Computed values

At the r2SCAN meta-GGA level, TiNi2Si2 (I4/mmm) shows a ρ_calc of 5.78 g cm⁻³, a cohesive energy of 5.31 eV atom⁻¹ and an electronic DOS g(EF) of 0.708 per eV per atom.

At the r2SCAN+rVV10 level, ZrV2O6F2 (P-3m1) shows a ρ_calc of 3.30 g cm⁻³ and a cohesive energy of 6.15 eV atom⁻¹.

According to r2SCAN+rVV10, Na2ZnH4 (I4/mmm) has a ρ_calc of 2.53 g cm⁻³, a decomposition energy (negative if stable) of 79 meV/atom and a cohesive energy of 2.06 eV atom⁻¹.

According to r2SCAN meta-GGA, KNaLiPd3 (R3m) has a ρ_calc of 5.63 g cm⁻³, a cohesive energy of 2.80 eV atom⁻¹ and an electronic DOS g(EF) of 0.248 per eV per atom.

According to r2SCAN+D4, BNH (P3m1) has a ρ_calc of 2.41 g cm⁻³ and a decomposition energy (negative if stable) of 54 meV/atom.

At the r2SCAN+rVV10 level, Gd2SnO2Br4 (P-3m1) shows a ρ_calc of 5.80 g cm⁻³, a decomposition energy (negative if stable) of 69 meV/atom and a cohesive energy of 4.98 eV atom⁻¹.

At the r2SCAN meta-GGA level, KSe (P63/m) shows a ρ_calc of 2.90 g cm⁻³, a decomposition energy (negative if stable) of 34 meV/atom, a cohesive energy of 2.77 eV atom⁻¹ and an electronic DOS g(EF) of 0.39 per eV per atom.

According to r2SCAN+rVV10, Tl2TeBr6 (Fm-3m) has a ρ_calc of 5.78 g cm⁻³, a decomposition energy (negative if stable) of 16 meV/atom and a cohesive energy of 2.46 eV atom⁻¹.

According to r2SCAN+rVV10, Li3B2 (P63/mmc) has a ρ_calc of 1.06 g cm⁻³, a decomposition energy (negative if stable) of 62 meV/atom, a cohesive energy of 3.62 eV atom⁻¹ and an electronic DOS g(EF) of 0.24 per eV per atom.

At the r2SCAN meta-GGA level, YFe2B2 (I4/mmm) shows a ρ_calc of 6.19 g cm⁻³, a decomposition energy (negative if stable) of 39 meV/atom, a cohesive energy of 5.51 eV atom⁻¹ and an electronic DOS g(EF) of 0.33 per eV per atom.

According to r2SCAN+rVV10, CdAu2Se4 (P-4) has a ρ_calc of 7.53 g cm⁻³, a decomposition energy (negative if stable) of 75 meV/atom and a cohesive energy of 3.01 eV atom⁻¹.

At the r2SCAN+rVV10 level, RbSnAs (P6_3mc) shows a ρ_calc of 4.64 g cm⁻³, a decomposition energy (negative if stable) of 29 meV/atom and a cohesive energy of 2.91 eV atom⁻¹.

At the rev-vdW-DF2 level, KInI2 (P4/mmm) shows a ρ_calc of 4.53 g cm⁻³.

According to r2SCAN meta-GGA, BaPd2Si (Pmmn) has a ρ_calc of 6.86 g cm⁻³, a decomposition energy (negative if stable) of 8 meV/atom, a cohesive energy of 4.47 eV atom⁻¹ and an electronic DOS g(EF) of 0.37 per eV per atom.

According to r2SCAN meta-GGA, Mn3As2 (P-3m1) has a ρ_calc of 5.62 g cm⁻³ and a cohesive energy of 3.49 eV atom⁻¹.

According to r2SCAN meta-GGA, In4As2Se3 (P1) has a ρ_calc of 5.34 g cm⁻³, a decomposition energy (negative if stable) of 3 meV/atom and a cohesive energy of 3.10 eV atom⁻¹.

According to r2SCAN+rVV10, AgIn2Te3I (P1) has a ρ_calc of 5.67 g cm⁻³, a decomposition energy (negative if stable) of 39 meV/atom and a cohesive energy of 2.86 eV atom⁻¹.

At the r2SCAN+rVV10 level, Si(OH)2F2 (Pbca) shows a ρ_calc of 3.18 g cm⁻³, a decomposition energy (negative if stable) of 6 meV/atom and a cohesive energy of 4.77 eV atom⁻¹.

At the r2SCAN meta-GGA level, TiBeB (P6_3/mmc) (no spin) shows a ρ_calc of 3.88 g cm⁻³, a cohesive energy of 5.48 eV atom⁻¹ and an electronic DOS g(EF) of 0.454 per eV per atom.

According to r2SCAN meta-GGA, TlAu(CN)4 (C2/m) has a ρ_calc of 4.04 g cm⁻³, a decomposition energy (negative if stable) of 507 meV/atom and a cohesive energy of 5.02 eV atom⁻¹.

At the r2SCAN+rVV10 level, chalcopyrite AgGaSe2 shows a ρ_calc of 5.69 g cm⁻³, a decomposition energy (negative if stable) of -28 meV/atom and a cohesive energy of 3.42 eV atom⁻¹. Experimentally, it has a density of 5.7 g/cm³ (chalcopyrite, 298 K) and a cohesive energy of 3.651 eV per atom (mass spectrometry).

According to r2SCAN meta-GGA, HoAg2BiTe4 (Pm) has a ρ_calc of 7.10 g cm⁻³ and a decomposition energy (negative if stable) of 10 meV/atom.

According to r2SCAN meta-GGA, Sr2AgBiS4 (Cmmm) has a ρ_calc of 5.11 g cm⁻³.

According to r2SCAN meta-GGA, Sc2Cr3O12 (P2_13) has a ρ_calc of 2.46 g cm⁻³, a decomposition energy (negative if stable) of 5 meV/atom and a cohesive energy of 5.51 eV atom⁻¹.

At the r2SCAN+rVV10 level, Sr2TaN3 (Cmc21) shows a ρ_calc of 6.90 g cm⁻³, a decomposition energy (negative if stable) of 21 meV/atom and a cohesive energy of 5.82 eV atom⁻¹.

At the r2SCAN meta-GGA level, LaCuZnP2 (P3m1) shows a ρ_calc of 5.66 g cm⁻³, a decomposition energy (negative if stable) of -32 meV/atom and a cohesive energy of 4.13 eV atom⁻¹.

At the r2SCAN meta-GGA level, NaHg2O2I (P6_222) shows a ρ_calc of 7.40 g cm⁻³, a decomposition energy (negative if stable) of -46 meV/atom and a cohesive energy of 2.31 eV atom⁻¹.

At the r2SCAN meta-GGA level, Ti4NiH5 (Cmc21) shows a ρ_calc of 4.69 g cm⁻³, a decomposition energy (negative if stable) of 41 meV/atom, a cohesive energy of 3.96 eV atom⁻¹ and an electronic DOS g(EF) of 0.45 per eV per atom.

According to r2SCAN meta-GGA, TaO2 (I4_1/amd) has a ρ_calc of 10.04 g cm⁻³, a cohesive energy of 7.32 eV atom⁻¹ and an electronic DOS g(EF) of 0.211 per eV per atom. Measurements on TaO2 (P42/mnm) find a density of 9950 kg/m³.

According to r2SCAN+rVV10, Li2WO3(TeO3) (P3) has a ρ_calc of 6.26 g cm⁻³, a decomposition energy (negative if stable) of 52 meV/atom and a cohesive energy of 5.12 eV atom⁻¹. Measurements on Li2WO3(TeO3) (P21/c) find a density of 5.729 g/cm³ (calculated from unit cell).

According to r2SCAN+rVV10, La2IrAs (Fm-3m) has a ρ_calc of 9.31 g cm⁻³, a cohesive energy of 5.72 eV atom⁻¹ and an electronic DOS g(EF) of 0.009 per eV per atom.

According to r2SCAN meta-GGA, SrGeC3 (P6/mmm) has a ρ_calc of 4.28 g cm⁻³, a cohesive energy of 5.94 eV atom⁻¹ and an electronic DOS g(EF) of 0.26 per eV per atom.